1. RbLuS2(10-14) (R-3m)/BaMg2Sb2(10-11) (P-3m1) heterojunction: r2SCAN+rVV10 with HSE06 band edges hole barrier from RbLuS2 into BaMg2Sb2 -1.64 eV, electron barrier from BaMg2Sb2 into RbLuS2 0.430 eV